First-principles data

r2SCAN+rVV10 gives KNa$_{2}$Sn$_{2}$I$_{7}$ (Imm2, no. 44) a field gradient Vzz (K) of 0.41 ×10²¹ V/m², a field gradient's asymmetry (K) of 0.07, a quadrupole coupling size (K) of 0.596 MHz, a highest NQR line (K) of 0.298 MHz, a field gradient Vzz (Na) of -0.079 ×10²¹ V/m² and a field gradient's asymmetry (Na) of 0.12. r2SCAN+U predicts that V4O3F9 (C2) has a nearest neighbours (V–O) of 1.64 Å and a nearest neighbours (V–F) of 1.92 Å. r2SCAN predicts that YPd5In2 (I4/mmm) has a wavelength (dip in reflectance) of 550 nm and a reflectance (dip in reflectance) of 46 %. r2SCAN gives FePt2Cu (P4/mmm) a mean Bader basin volume (Fe) of 9.7 Å³, a mean Bader basin volume (Pt) of 17.4 Å³ and a mean Bader basin volume (Cu) of 10.3 Å³. r2SCAN+rVV10 gives Tl3Re2OCl10 (I4/mmm) an electron density of states mass of 3.6 m_e, an effective density of conduction states at 300 K of 1.7e+20 per cm³, a distance to the next conduction band of its spin of 0.71 eV, a hole mass of 3.7 m_e, a hole density of states mass of 4.5 m_e and an effective density of valence states at 300 K of 2.4e+20 per cm³. r2SCAN+rVV10 predicts that FeIn$_{2}$Se$_{4}$ (I$\bar{4}$2m, no. 121) has a hole mass (in the ab plane) of 4.0 m_e and a hole mass (along c) of 9.3 m_e. r2SCAN gives MgGa6Sn (Amm2) a reflectance (450 nm) of 89 %, a reflectance (550 nm) of 89 %, a reflectance (633 nm) of 88 % and a reflectance (650 nm) of 88 %. r2SCAN gives Ca$_{5}$Ag$_{4}$Zn (P4/mmm, no. 123) (remark: metallic, and in good metals electrons carry most of the heat) a bulk over shear modulus of 2.61, a longitudinal sound speed of 3.58 km/s, a transverse sound speed of 1.80 km/s, a mean sound speed of 2.02 km/s, a Debye temperature of 206 K and a minimum lattice thermal conductivity of 0.47 W/(m K). r2SCAN predicts that Ce$_{8}$CN$_{3}$Cl$_{4}$ (R$\bar{3}$m, no. 166) has a mean Bader basin volume (Ce) of 21.7 Å³, a mean Bader basin volume (C) of 17.1 Å³, a mean Bader basin volume (N) of 14.4 Å³ and a mean Bader basin volume (Cl) of 25.2 Å³. r2SCAN predicts that HfVRu$_{2}$ (Fm$\bar{3}$m, no. 225) has a colour CIELAB (L*) of 81, a colour CIELAB (a*) of 1, a colour CIELAB (b*) of -1 and a colour CIELAB (C*) of 1. r2SCAN predicts that Na2OsF6 (P-31m) has an energy of formation of -2.43 eV/atom. r2SCAN+rVV10 gives CsCmSiS$_{4}$ (Pnma, no. 62) a field gradient Vzz (Cs) of 6.70 ×10²¹ V/m², a field gradient's asymmetry (Cs) of 0.02, a quadrupole coupling size (Cs) of 0.556 MHz, a highest NQR line (Cs) of 0.119 MHz, a field gradient Vzz (Si) of -1.11 ×10²¹ V/m² and a field gradient's asymmetry (Si) of 0.33.